| compound | case | functional | remark | contribution of the assigned motion to the band [%] |
|---|---|---|---|---|
| α-quartz SiO2(10-10) (7.6 vicinal silanols nm⁻²) | band of the rock of CH3 bonded to Si (the highest in wavenumber of 3 such; 3 modes per cell) at the reacting site after the step O-H* + SiMe3(NMe2) → O-SiMe3* + HNMe2, 1.3 nm² supercell | r²SCAN+rVV10 | the product may have lower forms | 76 |
| β-Si3N4(0001) with 6.0 NH2 and 6.0 NH per nm² | band of the antisymmetric Si-C stretch of CH3 bonded to Si (mixed with the rock of CH3 bonded to Si; skeletal bend at Si bonded to two C, Cl and N; one mode per cell) at the reacting site after the step N-H* + SiMe3Cl → N-SiMe2Cl* + CH4, 1.5 nm² cell | r²SCAN+rVV10 | the product may have lower forms | 47 |